First-principles data

Q: What does r2SCAN meta-GGA give for AlGa<sub>2</sub>P<sub>2</sub>Sb [No. 8] (+1% biaxial strain in the (100) plane)?
A: The a-axis length is 13.28 Å, the unit-cell edge length b is 4.059 Å, the unit-cell edge length c is 5.743 Å, the density is 4.162 g/cm³, the ⟨d<sub>NN</sub>⟩ is 2.417 Å and the shortest Sb nearest-neighbour distance is 2.605 Å.

Q: What does DFT (PBEsol) give for Y3As2Bi [P-3m1]?
A: The a-axis length is 4.137 Å, the unit-cell edge length c is 10.42 Å, the density is 6.724 g/cm³ and the ⟨d<sub>NN</sub>⟩ is 2.911 Å.